H at an interstitial site in low-density amorphous InGaZnO4, ρ = 4.75 g cm⁻³, 168-atom model no. 3
functional: HSE06
remark: a learned potential made the glass; not checked against measurements; the RPA puts such levels lower in energy
(+1/-1) CTL below the CBM (minimum-energy site for each charge, hydridic H only at -1): -0.56 eV
CTL (+1/-1) depth from the CBM, most stable site at each charge: -0.40 eV